We ran r2SCAN+U on triclinic Ca₂ZrMoO₆ (P1̄) and found that its formation energy is -3.13 eV per atom.
When orthorhombic CsLa₂CuS₄ (Cmcm) is calculated with r2SCAN+rVV10 shifted to the HSE06 gap, the refractive index at 589 nm (along a) is 2.50, the refractive index at 589 nm (along b) is 2.42 and the refractive index at 589 nm (along c) is 2.59.
When orthorhombic VOF₃ (vanadyl trifluoride) (Pna2₁) is calculated with r2SCAN+rVV10 shifted to the HSE06 gap, the onset of direct absorption at 1 per μm is 5.14 eV, the calculated onset above band gap is 0.03 eV, the onset of direct absorption at 10 per μm is 5.80 eV, the direct absorption at 589 nm is 0.00 per μm and the efficiency of an ideal solar cell 0.5 μm thick by direct absorption is 0.0 %.
When BaHfSi2O7 (C2) is calculated with r²SCAN, the elastic constant (C46) is 27.4 GPa.
When Ta4SnGeC2 (P-6m2) is calculated with r²SCAN, the mean Bader basin volume (Ta) is 13.4 Å³, the mean Bader basin volume (Sn) is 23.5 Å³, the mean Bader basin volume (Ge) is 19.3 Å³ and the mean Bader basin volume (C) is 11.5 Å³.
When orthorhombic ZnPdRh₂O₆ (Cmmm) is calculated with r²SCAN, the resistivity times mean free path along worst axis is 40.1 ×10⁻¹⁶ Ω m² and the spin polarisation of current is -23 %.
We ran r²SCAN on monoclinic NaAc₂TaO₆ (P2₁/c) and found that its electron mass (along b) is 1.4 m_e, its electron mass (at 8° from the normal to the ab plane) is 3.0 m_e and its electron mass (at 8° from a) is 5.5 m_e.
When LaMgIr2Ga2 (P-3m1) is calculated with r²SCAN, the nearest neighbours (Ir–Ga) is 2.51 Å, the nearest neighbours (Mg–Ga) is 2.82 Å and the nearest neighbours (La–Ir) is 3.28 Å.
We ran r²SCAN on the 119Sn Mössbauer effect in cubic Ni₇Sn (Fm3̄m) and found that its isomer shift against CaSnO3 or SnO2 (Sn) is 1.41 mm/s and its quadrupole splitting (Sn) is 0.00 mm/s.
When trigonal Cs₂LiAgF₆ (P3̄m1) is calculated with r²SCAN, the formation energy is -2.36 eV per atom.
When CdAsBr (P21/m) is calculated with r2SCAN+rVV10 shifted to the HSE06 gap, the refractive index at long wavelengths is 2.57, the electronic permittivity is 6.61, the refractive index at 589 nm is 2.76, the birefringence at long wavelengths is 0.124, the birefringence at 589 nm is 0.192 and the onset of direct absorption at 1 per μm is 1.08 eV.
When monoclinic BaHfGeO₅ (C2/c) is calculated with r2SCAN+SOC, the valence spin splitting is 0.00 meV, the valence spin splitting coefficient α is 0.00 eV Å, the conduction spin splitting is 0.00 meV and the conduction spin splitting coefficient α is 0.00 eV Å.
When orthorhombic PdPt₃Zn₇ (Cmcm) is calculated with r²SCAN, the permittivity at 633 nm (ε1) is -7.5 and the permittivity at 633 nm (ε2) is 13.
We ran r²SCAN on ZnBeS2 (Pmc21) and found that its electron density of states mass is 0.76 m_e, its effective density of conduction states at 300 K is 1.7e+19 per cm³, its distance to the next conduction band is 0.22 eV, its hole mass is 0.77 m_e, its hole density of states mass is 0.99 m_e and its effective density of valence states at 300 K is 2.5e+19 per cm³.
We ran r²SCAN on cubic Ti₆PtAu (Pm3̄) and found that its states at Fermi level with spin-orbit coupling is 0.76 per eV per atom.
When triclinic CuIrF₆ (P1̄) is calculated with r2SCAN+U, the formation energy is -1.75 eV per atom.
We ran r²SCAN on orthorhombic Zr₆RuRh₅ (Cmmm) and found that its plasma frequency is 5.04 eV, its rms Fermi velocity is 4.54 ×10⁵ m/s, its resistivity times mean free path is 9.33 ×10⁻¹⁶ Ω m², its lowest plasma frequency is 4.81 eV, its highest plasma frequency is 5.25 eV and its resistivity times mean free path along best axis is 8.61 ×10⁻¹⁶ Ω m².
We ran r2SCAN+rVV10 on C14H10Hg2S2 (P-1) and found that its mean electron effective mass is 1.20 electron masses.
We ran r²SCAN on Rh5In4Ga (P4/mmm) and found that its field gradient Vzz (Ga) is -0.88 ×10²¹ V/m², its field gradient's asymmetry (Ga) is 0.00, its quadrupole coupling size (Ga) is 3.63 MHz and its highest NQR line (Ga) is 1.82 MHz.
When rhombohedral LaMg₂Pd₄Zn (R3̄m) is calculated with r²SCAN, the permittivity at 633 nm (ε1) is -11 and the permittivity at 633 nm (ε2) is 10.
When monoclinic MnNpBr₅ (C2/c) is calculated with r2SCAN+U+rVV10, the site moments (Mn) is 4.44 μB and the site moments (Np) is 3.78 μB.
We ran r2SCAN shifted to the HSE06 gap on monoclinic La₂O₂(O₂) (C2/m) and found that its onset of direct absorption at 1 per μm is 4.71 eV, its calculated onset above band gap is 0.19 eV, its onset of direct absorption at 10 per μm is 6.17 eV, its direct absorption at 589 nm is 0.00 per μm and its efficiency of an ideal solar cell 0.5 μm thick by direct absorption is 0.0 %.
When monoclinic CoPuF₅ (C2/c) is calculated with r2SCAN+U shifted to the HSE06 gap, the refractive index at long wavelengths is 1.51, the electronic permittivity is 2.27, the refractive index at 589 nm is 1.52, the birefringence at long wavelengths is 0.033, the birefringence at 589 nm is 0.035 and the Abbe number is 70.
When monoclinic NaZnUN₃ (P2₁/m) is calculated with r²SCAN, the quadrupole coupling size (Zn) is 37.8 MHz, the highest NQR line (Zn) is 11.2 MHz, the field gradient Vzz (U) is 69.3 ×10²¹ V/m² and the field gradient's asymmetry (U) is 0.55.